DFT results

r2SCAN+rVV10 run on BaAg2SnS4 (space group I222), (010) surface, 3.6 Å film (remark: doubtful: it includes the strain energy of another functional's geometry) finished: E_surf = 0.4 J/m2
PBEsol run on Si3Ge2Sn (space group P3m1), neutral Si vacancy (next to 3 Si and 1 Sn), 24-atom cell finished: average outward relaxation of the first-neighbor shell around the defect = -0.502 Å, displacement d_max of the most displaced host atom = 2.015 Å
LAK run on (010) AgCuS surface (space group Cmcm), 3.4 Å thick layer (remark: doubtful: it includes the strain energy of another functional's geometry) finished: E_surf = 0.2 J/m2
PBE run on (11-20) NiAs-type CrTe surface, 8.3 Å thick layer finished: work function Φ = 4.3 eV
PBE run on RuCo3Si4 (space group R3), Zn-on-Co substitution, 1 in every 12 substituted (remark: doubtful) finished: D(E) averaged from about 0.4 eV below to about 0.4 eV above E_F = 0.398 states/eV per atom
PBEsol run on zinc-blende GaN (space group F-43m), (110) surface, 4.8 Å film finished: VBM depth below vacuum = 5.6 eV; vs experiment: GaN (P63mc): ionisation energy 7.5 eV (p-type; sum of electron affinity and band gap)
vdW-DF-cx run on WSeTe, Sb-on-W substitution in a sheet, 1 in every 12 substituted finished: highest spin magnetic moment among all atomic sites = 0.106 μB
PBE+D4 run on (010) MgCdZn2O4 surface (space group Amm2), 12.0 Å thick layer finished: theoretical band-gap energy = 0.0 eV
PBE run on Ca2Si3B (space group R32) finished: mean atomic volume = 19 Å^3/atom
PBEsol run on Si3CGe2 (space group I-4m2) (remark: doubtful) finished: D(E) averaged from about 0.2 eV below to about 0.2 eV above E_F = 0.090 states/eV per atom
PBEsol run on (010) AlBNAs surface (space group Cm), 6.6 Å thick layer (remark: doubtful: the cells may differ in a second way, such as a distortion that only some of them made, so their differences needn't come from the stated change) finished: VBM depth below vacuum = 5.0 eV
PBEsol run on Hf2IrPtSi2 (space group Pmc2_1), Ag-on-Pt substitution, 1 in every 4 substituted finished: D(E) averaged from about 0.4 eV below to about 0.4 eV above E_F = 0.429 states/eV per atom